First-principles data

When vanadium incorporated on the Mg sublattice in rutile F₂Mg is calculated with r2SCAN with HSE06 band edges (remark: less sure for a partly filled d or f shell; an unsure finite-size correction; the host's gap may be too narrow; this method missed its lab check), the transition level ε(+/2+) measured from the VBM is 2.23 eV and the transition level ε(+/2+) measured down from the CBM is 7.24 eV.
We ran r2SCAN on Au incorporated on the Ga sublattice in GaP (in its lowest form at each charge) (remark: the spin is unsure; not checked against measurements) and found that its transition level ε(-/0) measured from the VBM is 0.41 eV, its pressure coefficient of the (0/-1) transition level relative to the valence band maximum is -1 meV/GPa and its d(EC − ET)/dp, 0/-1 level is -18 meV/GPa.